Formula & Symmetry & Theory & Remark & Energy of mixing from LaH2Br and LaH2Cl in the R-3m structure [meV/atom] \\
\hline
La₄H₈Br₃Cl & Pm, No. 6 & r2SCANh & doubtful: it includes the strain energy of another functional's geometry & 0.330 \\